Computed values

Ga16PN15 (Im-3m), (110) surface by r2SCAN => ionization energy 5.2 eV
orthorhombic SnMgPbO3 (001) surface (Pnma, no. 62) by r2SCAN => ionization energy 4.1 eV
CuSbS2 (Pnma), (001) surface by r2SCAN => ionization energy 4.9 eV; vs expt.: CuSbS2 (Pnma): ionisation energy 4.98 eV (thermally treated, after in vacuo surface cleaning, residual Na and oxide, XPS)
orthorhombic CoBaO2 (010) surface (Cmcm, no. 63) by r2SCAN => ionization energy 1.5 eV
tetragonal CoMgO2 (110) surface (P4/mmm, no. 123) by r²SCAN+U+rVV10 => ionization energy 4.6 eV
tetragonal Ga2TeS2 (110) surface (I41md, no. 109) by r²SCAN+rVV10 => ionization energy 5.7 eV
Ga2Te3 (Cc), (010) surface by r²SCAN+rVV10 => ionization energy 5.1 eV
InAsSe (Pnma), (001) surface by r²SCAN+rVV10 => ionization energy 5.4 eV
Cu5O2(AsO4)2 (P-1), (001) surface by r²SCAN+U => ionization energy 7.4 eV
tetragonal In3AgAs2Te2 (001) surface (P-4m2, no. 115) by r²SCAN+rVV10 => ionization energy 5.5 eV
trigonal CrLaTeO6 (10-12) surface (P-31c, no. 163) by r²SCAN+U => ionization energy 5.2 eV
orthorhombic InEr3S6 (110) surface (Cmc21, no. 36) by r2SCAN (remark: 4f levels left out) => ionization energy 6.1 eV
GeAs2Te4 (R-3m), (0001) surface by r²SCAN+D4 => ionization energy 4.8 eV
zinc-blende BP (F-43m), (110) surface by r2SCAN => ionization energy 5.7 eV
orthorhombic perovskite TaNaO3 (010) surface (Pnma, no. 62) by r2SCAN => ionization energy 5.6 eV
K3Bi2I6Br3 (P-3m1), (0001) surface by r²SCAN+rVV10 => ionization energy 6.3 eV
hexagonal ZnS (11-20) surface (P63mc, no. 186) by r²SCAN+rVV10 => ionization energy 6.3 eV; vs expt.: ZnS (phase not stated): ionisation energy 7.5 eV
rhombohedral Ga2Cd2O5 (11-20) surface (R3m, no. 160) by r2SCAN => ionization energy 5.8 eV
monoclinic GaCd2AgSe2S2 (010) surface (Cm, no. 8) by r²SCAN+rVV10 => ionization energy 5.8 eV
monoclinic YS2 (112) surface (P21/c, no. 14) by r2SCAN => ionization energy 4.9 eV
monoclinic TaCuO3 (110) surface (C2/m, no. 12) by r2SCAN => ionization energy 5.0 eV
rhombohedral ZnCd4Se5 (11-20) surface (R3m, no. 160) by r²SCAN+rVV10 => ionization energy 6.0 eV
orthorhombic CrFeZnO4 (110) surface (Imma, no. 74) by r²SCAN+U => ionization energy 5.0 eV
monoclinic ZnBa2O3 (10-1) surface (C2/c, no. 15) by r2SCAN => ionization energy 3.6 eV